DFT results

| crystal | symmetry | method | result |
|---|---|---|---|
| L12 Au3Pd | Pm-3m | DFT (PBEsol) | density 17.45 g/cm³; mean distance to the nearest neighbour 2.863 Å; lattice constant a 4.048 Å; mean distance from the Pd site to its 12 nearest neighbours 2.863 Å |
| cubic RuIr | Pm-3m | DFT (PBE) | density 16.60 g/cm³; mean distance to the nearest neighbour 2.671 Å; lattice constant a 3.084 Å; shortest distance from Ru to another atom 2.671 Å |